According to DFT (LDA), Mg6ZnHgSe6Te2 (space group Cm) (remark: doubtful: it includes the strain energy of another functional's geometry) has a mixing energy relative to Mg3ZnSe3Te and Mg3HgSe3Te in the Pm structure of 0.24 meV/atom.